Calculated properties

Compound  Symmetry  Theory  Average volume per atom [Å3/atom]
Sc3AsS2  No. 71  PBEsol  18